Calculated properties

SiH2(NHtBu)2 adsorbed on bare Ta(110) (intact molecule, surface coverage 0.81 nm^-2) was studied in rev-vdW-DF2 (remark: at best metastable, as a reacted form is lower in r2SCAN+rVV10), where its shortest bond from adsorbate Si to surface Ta equals 2.59 Å.